We ran r2SCAN+rVV10 on the etch step (*O)SiF3 + HCl(g) → *OH + SiClF3(g) (HCl breaking the last Si-O back bond; once the site has reacted with 2 HF) on amorphous SiO$_2$ with a free OH density of 1.4 nm⁻² (initial d(Si-F) = 1.56, 1.57, 1.58 Å and d(Si-O) = 1.59 Å at the reacting Si, 1.59 Å bond broken, cell area 1.45 nm²) (remark: one patch of a glass that a learned potential made; one site of one small amorphous model; the surface is metastable, as it has a lower form) and found that its change in perpendicular dipole moment per cell from the starting surface to the end of the step (positive towards the vacuum, any evolved gas removed) is -0.02 e Å.
We ran transition-state theory with Eckart tunneling on PBE0-D3(BJ)//ωB97X-D3(BJ) on the oxidative addition reaction Mo(C$_6$H$_6$)(CO)$_2$ + CH$_4$ → MoH(C$_6$H$_6$)(CH$_3$)(CO)$_2$ in the gas phase (remark: the same calculation in ωB97M-V missed its lab check on rates; part of the path wasn't followed, so the barrier may be higher; may be far slower at low pressure) and found that its common logarithm of the high-pressure limiting rate coefficient in cm³ molecule⁻¹ s⁻¹ at 100 °C is -17.2, its common logarithm of the high-pressure limiting rate coefficient in cm³ molecule⁻¹ s⁻¹ at 200 °C is -16.2, its common logarithm of the high-pressure limiting rate coefficient in cm³ molecule⁻¹ s⁻¹ at 300 °C is -15.6 and its common logarithm of the high-pressure limiting rate coefficient in cm³ molecule⁻¹ s⁻¹ at 400 °C is -15.1.
We ran PBEsol (partly with r2SCAN force constants) + T-matrix and Boltzmann transport on a Cu-for-Ga substitution (CuGa) in zinc blende GaSb (charge state -2, free-carrier scattering neglected, defect concentration 1 × 10²⁰ cm⁻³) (remark: the same calculation in r2SCAN missed its lab check on dopants that give free carriers; the defect's scattering is probably a little low; the host's gap nearly or wholly closes in this functional) and found that its avg. phonon-defect scattering rate (ΔIFC only, f = 0.5 THz) is 0.039 ns⁻¹, its avg. phonon-defect scattering rate (ΔIFC only, f = 1 THz) is 1.2 ns⁻¹, its avg. phonon-defect scattering rate (ΔIFC only, f = 1.5 THz) is 10 ns⁻¹, its avg. phonon-defect scattering rate (ΔIFC only, f = 2 THz) is 10 ns⁻¹ and its avg. phonon-defect scattering rate (ΔIFC only, f = 3 THz) is 1.5 ns⁻¹.
We ran r2SCAN+rVV10 on one triplet O2 molecule in amorphous phase of Na$_2$Si$_2$O$_5$ (most favorable site in one cell, center to nearest glass atom 2.54 Å before insertion, shortest contact after insertion 2.42 Å for O–Na, no thermal motion) (remark: a learned potential made the glass; the search can miss sites where the gas takes an electron or reacts) and found that its highest harmonic normal-mode frequency of the gas species with the glass network fixed is 1570 cm^-1, its 2nd highest guest harmonic frequency in the frozen-host approximation is 200 cm^-1, its ω$_{harm}$ of the guest (3rd highest mode, fixed host) is 170 cm^-1, its ω$_{harm}$ of the guest (4th highest mode, fixed host) is 110 cm^-1, its ω$_{harm}$ of the guest (5th highest mode, fixed host) is 90 cm^-1 and its ω$_{harm}$ of the guest (6th highest mode, fixed host) is 70 cm^-1.
When a Zn atom (neighbours O at 2.02, 2.07, 2.09, 2.09 and 2.31 Å; nearest metal Zn at 2.79 Å) in amorphous In-Ga-Zn oxide (In:Ga:Zn = 1:1:2) (defect-free, quenched sample 8) is calculated with r2SCAN ΔSCF (remark: not checked against measurements; a learned potential made the glass), the ΔBE(Zn 2p) relative to the Zn mean in the defect-free film is 0.18 eV.
When an ordered monolayer of the phosphonic acid C2H7O3P (R-PO(OH)2 → RPO3H* + ½ H2, R = ethyl) on bare (110)-oriented RuAl surface (1-molecule cell, 3.99 molecules/nm²) is calculated with rev-vdW-DF2 (remark: this kind of calculation missed its lab check; r2SCAN+rVV10's magnetism here may be an artefact; such changes were mostly too negative), the ΔΦ is -1.18 eV.
When the solution-phase reaction H$_2$O$_2$ + Si(OH)$_3$(Ge(SiH$_3$)$_3$) → H$_2$O + Si(OH)$_3$(OGe(SiH$_3$)$_3$) (solvent: water) (un-ionized molecules at 1 M in pure water, without explicit solvation) is calculated with DLPNO-CCSD(T)/CBS//B3LYP-D4 plus ωB97M-V/SMD solvation (remark: checked against only a few measurements), the Gibbs free energy of reaction at 25 °C is -446.1 kJ/mol.
We ran HSE06 on r2SCAN+rVV10 geometries on a freestanding ZrO$_2$ membrane with (101) faces and 6 cation layers, derived from the polar oIII polymorph (Pca2_1) (polar c axis, OH⁻ groups added to the positive face and H⁺ ions to the negative face, 1 of each per 37 Å² surface cell) (remark: not checked against measurements; the bare film is only metastable) and found that its formation energy per pair of surface charges from the clean film and H$_2$O (negative when energetically favoured) is -2.469 eV.
When an O atom (bonded to 1 In, 1 Ga and 2 Zn; 2.92 Å from the defect) at an O vacancy holding one H (charge +1; as H on metal; the missing O was bonded to 2 Ga and 1 Zn; nearest metals Ga at 1.8 Å, Ga at 1.9 Å, Zn at 2.2 Å, Ga at 2.9 Å and Zn at 3.4 Å) in a-In–Ga–Zn–O with cation ratio In:Ga:Zn = 1:3:2 is calculated with HSE06 on r2SCAN geometries (remark: such values missed their lab check; a learned potential made the glass), the oxygen-17 quadrupolar coupling C_Q is -2.94 MHz.
When an O atom (bonded to 1 Si at 1.62 Å and 1 Hf at 2.06 Å with an angle of 137°; 2.1 Å from the defect's centre; 0.3 Å into the amorphous HfO2 from the SiO2/HfO2 interface nearest the channel's upper face) at an O vacancy (charge +2; 0.9 Å into the amorphous HfO2 from the SiO2/HfO2 interface nearest the channel's upper face) in a stack of (110) silicon with HfO$_2$ over an interlayer of SiO$_2$ is calculated with PBEsol ΔSCF on HSE06 geometries (remark: atoms' shifts narrowly missed their lab check; one small model of the interface; includes a wider rearrangement of the stack; a final state kept from drawing electrons into an empty level; includes this model's interface dipole), the O 1s CLS vs. the average BE in the interior of the defect-free a-SiO$_2$ layer atop the channel is -0.80 eV, the initial-state effect on the O 1s core-level shift relative to the mean O 1s line of pristine amorphous SiO$_2$ on the channel's upper face is -0.18 eV and the final-state contribution to the O 1s core-level shift, referenced to the mean line in the defect-free amorphous SiO$_2$ on the channel's upper face is -0.62 eV.
When N atom adsorption on the (100) surface of cubic TiN (Fm$\bar{3}$m, no. 225) (bulk-terminated stepped (501) surface with steps along [010] and 10.5 Å wide terraces, N adsorbed at the terrace centre at one atom per 8.4 Å of step, bonded to 1 N and 1 Ti of the terrace) is calculated with r2SCAN+rVV10 on rescaled PBEsol geometries (remark: not checked against measurements), the relative energy ΔE with respect to the most favorable terrace site is 0.09 eV.
We ran r2SCAN+rVV10 on a single Mn adatom on the Ru(10$\bar{1}$0) surface (remark: this method missed its lab check on metal adatoms; the slab's magnetism may be an artefact) and found that its E$_{ad}$, free-atom reference (negative for exothermic adsorption) is -4.027 eV.